Calculated properties

Within DFT (r2SCAN), the B-S pair (interstitial B and S on Cu's site) in Cu (Fm-3m) (108-site supercell, 3.45 Å apart, sharing no host neighbours, B beside 6 Cu) (remark: not checked against measurements; the lone B has another site of nearly the same energy) is found to have a binding energy (positive if they attract) of 0.016 eV.